{"compound": "Ti6In2ON", "space_group": "No. 225", "method": "MACE-MPA-0 (machine-learned potential)", "polycrystalline transverse sound velocity [km s⁻¹]": 3.362, "Debye temperature from elastic constants [K]": 453.2}
{"compound": "ZnCdGa4O8", "space_group": "No. 216", "method": "GFN1-xTB (tight binding)", "polycrystalline transverse sound velocity [km s⁻¹]": 2.276, "Debye temperature from elastic constants [K]": 333.6}
{"compound": "Cu2GaAlS3Se", "space_group": "P1", "method": "GGA-PBEsol", "polycrystalline transverse sound velocity [km s⁻¹]": 2.836, "Debye temperature from elastic constants [K]": 354.8}
{"compound": "CuAgCdSnSSe3", "space_group": "No. 1", "method": "PET-OMAD-S (machine-learned potential)", "polycrystalline transverse sound velocity [km s⁻¹]": 1.702, "Debye temperature from elastic constants [K]": 196.4}
{"compound": "La2Br4ICl", "space_group": "No. 38", "method": "GGA-PBEsol", "polycrystalline transverse sound velocity [km s⁻¹]": 1.352, "Debye temperature from elastic constants [K]": 140.2}
{"compound": "Sr4N2Se", "space_group": "No. 63", "method": "GGA-PBEsol", "polycrystalline transverse sound velocity [km s⁻¹]": 2.448, "Debye temperature from elastic constants [K]": 284.0}
{"compound": "FeSnSi", "space_group": "No. 139", "method": "PET-OMat-S (machine-learned potential)", "polycrystalline transverse sound velocity [km s⁻¹]": 2.989, "Debye temperature from elastic constants [K]": 393.6}
{"compound": "HfZr3Ni2Ga6", "space_group": "R3m", "method": "SevenNet-0 (machine-learned potential)", "polycrystalline transverse sound velocity [km s⁻¹]": 2.399, "Debye temperature from elastic constants [K]": 316.8}
{"compound": "Mg2Cd2Se3S", "space_group": "No. 44", "method": "PET-OMAD-S (machine-learned potential)", "polycrystalline transverse sound velocity [km s⁻¹]": 2.577, "Debye temperature from elastic constants [K]": 310.9}
{"compound": "Y3InO6", "space_group": "R3", "method": "HSEsol", "polycrystalline transverse sound velocity [km s⁻¹]": 3.403, "Debye temperature from elastic constants [K]": 474.0}
{"compound": "TaMoCo2", "space_group": "No. 65", "method": "GGA-PBEsol", "polycrystalline transverse sound velocity [km s⁻¹]": 2.581, "Debye temperature from elastic constants [K]": 367.3}
{"compound": "Sr2Pb3GeSb3As", "space_group": "No. 8", "method": "GGA-PBEsol", "polycrystalline transverse sound velocity [km s⁻¹]": 1.786, "Debye temperature from elastic constants [K]": 188.2}
{"compound": "RbCu2AgTeSe", "space_group": "Cm", "method": "MACE-MPA-0 (machine-learned potential)", "polycrystalline transverse sound velocity [km s⁻¹]": 1.228, "Debye temperature from elastic constants [K]": 128.6}
{"compound": "K2ZnCdSTe2", "space_group": "No. 8", "method": "PET-OMAD-S (machine-learned potential)", "polycrystalline transverse sound velocity [km s⁻¹]": 1.426, "Debye temperature from elastic constants [K]": 151.6}
{"compound": "Y2AgGe", "space_group": "Amm2", "method": "HSE", "polycrystalline transverse sound velocity [km s⁻¹]": 2.716, "Debye temperature from elastic constants [K]": 309.8}
{"compound": "Mg2Cd4Se3STe2", "space_group": "P1", "method": "PET-OMAD-S (machine-learned potential)", "polycrystalline transverse sound velocity [km s⁻¹]": 1.658, "Debye temperature from elastic constants [K]": 181.3}
{"compound": "GaAlS2Se", "space_group": "No. 8", "method": "HSE12", "polycrystalline transverse sound velocity [km s⁻¹]": 2.562, "Debye temperature from elastic constants [K]": 295.6}
{"compound": "ordered Ba1.5Sr1.5Zn", "space_group": "No. 71", "method": "PET-MAD-S 1.6 (machine-learned potential)", "polycrystalline transverse sound velocity [km s⁻¹]": 1.524, "Debye temperature from elastic constants [K]": 141.7}
{"compound": "Zn2Hg2Se2STe", "space_group": "No. 6", "method": "PET-OMat-S (machine-learned potential)", "polycrystalline transverse sound velocity [km s⁻¹]": 1.655, "Debye temperature from elastic constants [K]": 183.1}
{"compound": "Rb4H4TeSSe2", "space_group": "No. 8", "method": "HSE12s", "polycrystalline transverse sound velocity [km s⁻¹]": 1.227, "Debye temperature from elastic constants [K]": 130.4}
{"compound": "FeRuCuAl3", "space_group": "I4/mmm", "method": "PET-OMat-S (machine-learned potential)", "polycrystalline transverse sound velocity [km s⁻¹]": 3.641, "Debye temperature from elastic constants [K]": 514.2}
{"compound": "Rb4Li4TeSe3", "space_group": "No. 107", "method": "PET-OMat-S (machine-learned potential)", "polycrystalline transverse sound velocity [km s⁻¹]": 1.869, "Debye temperature from elastic constants [K]": 201.3}
{"compound": "Sr3CaSiGeO8", "space_group": "No. 5", "method": "GGA-PBEsol", "polycrystalline transverse sound velocity [km s⁻¹]": 2.743, "Debye temperature from elastic constants [K]": 372.8}
{"compound": "NaLi3Be2Te4", "space_group": "No. 8", "method": "GGA-PBEsol", "polycrystalline transverse sound velocity [km s⁻¹]": 1.675, "Debye temperature from elastic constants [K]": 198.1}
{"compound": "RbCdSbBr5Cl", "space_group": "No. 1", "method": "GGA-PBEsol", "polycrystalline transverse sound velocity [km s⁻¹]": 1.072, "Debye temperature from elastic constants [K]": 108.1}
{"compound": "Li2BaGeSe2S2", "space_group": "No. 42", "method": "GGA-PBEsol", "polycrystalline transverse sound velocity [km s⁻¹]": 2.236, "Debye temperature from elastic constants [K]": 259.7}
{"compound": "CsRbK2O4", "space_group": "No. 5", "method": "GGA-PBEsol", "polycrystalline transverse sound velocity [km s⁻¹]": 1.804, "Debye temperature from elastic constants [K]": 218.0}
{"compound": "CsSnTeS2", "space_group": "No. 1", "method": "r²SCAN", "polycrystalline transverse sound velocity [km s⁻¹]": 1.195, "Debye temperature from elastic constants [K]": 119.4}
{"compound": "Hf2Nb3V3S12", "space_group": "No. 1", "method": "HSE03", "polycrystalline transverse sound velocity [km s⁻¹]": 2.800, "Debye temperature from elastic constants [K]": 337.5}
{"compound": "La2RuPtSi6", "space_group": "No. 38", "method": "HSE", "polycrystalline transverse sound velocity [km s⁻¹]": 3.256, "Debye temperature from elastic constants [K]": 410.9}
{"compound": "CdHgZn3Se5", "space_group": "No. 44", "method": "GGA-PBEsol", "polycrystalline transverse sound velocity [km s⁻¹]": 1.892, "Debye temperature from elastic constants [K]": 217.2}
{"compound": "Ba3BrCl5", "space_group": "No. 38", "method": "GGA-PBEsol", "polycrystalline transverse sound velocity [km s⁻¹]": 1.669, "Debye temperature from elastic constants [K]": 181.1}